Simulation summary

Ca2ZrO4 in Pbam, no. 55 | DFT-r2SCAN | density 4.22 g/cm³ | energy above competing phases -7 meV/atom | cohesive energy 6.53 eV/atom
Au6Cd8Al in R-3 | DFT-r2SCAN | formation energy -0.24 eV per atom
BaAs2O6 in P-31m | PBEsol, with HSE06's band energies | acoustic phonons' share of the electrons' resistance, to the nearest 5% 0.00 % | momentum relaxation time of electrons 14 fs | electron mobility from full matrix elements, along the best axis 59 cm²/(V s) | size of the Seebeck coefficient with 10¹⁸ electrons per cm³, by that model 360 μV/K | electrons' density-of-states mass on HSE06's bands 0.47 mₑ | electron mobility in the basal plane, where the crystal is tetragonal, trigonal or hexagonal 59 cm²/(V s)
Mo2O3 in R-3c, no. 167 | DFT-r2SCAN | density 7.62 g/cm³ | energy above competing phases 27 meV/atom | cohesive energy 5.83 eV/atom | states at Fermi level 0.12 per eV per atom